formula	space group	method	remark	result	experimental value
Sn₃C₂Ge	P3m1	MACE-MPA-0 (machine-learned potential)	-	elastic constant C44 19.02 GPa; Poisson's ratio (Hill average) 0.375; Vickers hardness (empirical estimate) 3.336 GPa; longitudinal speed of sound in a polycrystal 4.207 km/s; transverse speed of sound in a polycrystal 1.880 km/s; elastic Debye temperature 232.4 K	-
hexagonal YGaO3	P63cm	PBEsol	-	elastic constant C44 102.3 GPa; Poisson's ratio (Hill average) 0.303; longitudinal speed of sound in a polycrystal 6.941 km/s; transverse speed of sound in a polycrystal 3.687 km/s; elastic Debye temperature 532.8 K	-
Ga₆Co₆Mg	P6/mmm	PET-OMat-S (machine-learned potential)	-	elastic constant C44 45.85 GPa	-
wurtzite GaP	-	GFN1-xTB (tight binding)	-	elastic constant C44 30.92 GPa; Poisson's ratio (Hill average) 0.268; Vickers hardness (empirical estimate) 5.721 GPa; longitudinal speed of sound in a polycrystal 5.675 km/s; transverse speed of sound in a polycrystal 3.196 km/s; elastic Debye temperature 374.8 K	GaP (F-43m): Poisson's ratio 0.31 (single crystal), Knoop hardness 9.27 GPa (300 K), longitudinal speed of sound 6.33 km/s, transverse speed of sound 3.75 km/s; GaP (zincblende, F-43m): Debye temperature 456 K
TaNbN2	P4/mmm	SevenNet-l3i5 (machine-learned potential)	-	elastic constant C44 1.52 GPa; Poisson's ratio (Hill average) 0.453; longitudinal speed of sound in a polycrystal 5.618 km/s; transverse speed of sound in a polycrystal 1.653 km/s; elastic Debye temperature 253.0 K	-
Al₅P₃As₂	R3m	PET-OMat-S (machine-learned potential)	-	elastic constant C44 38.55 GPa; Poisson's ratio (Hill average) 0.258; Vickers hardness (empirical estimate) 6.600 GPa; longitudinal speed of sound in a polycrystal 6.837 km/s; transverse speed of sound in a polycrystal 3.907 km/s; elastic Debye temperature 462.0 K	-
BiNaTe₂	R3m	PET-OMat-S (machine-learned potential)	doubtful: it relaxed to a cell whose proportions differ from the given one's by over 8%	elastic constant C44 4.59 GPa; Poisson's ratio (Hill average) 0.412; longitudinal speed of sound in a polycrystal 2.047 km/s; transverse speed of sound in a polycrystal 0.790 km/s; elastic Debye temperature 75.70 K	-
PbSi6C4Ge3	R3m	MACE-MPA-0 (machine-learned potential)	doubtful: it relaxed to a cell whose proportions differ from the given one's by over 8%	elastic constant C44 14.73 GPa	-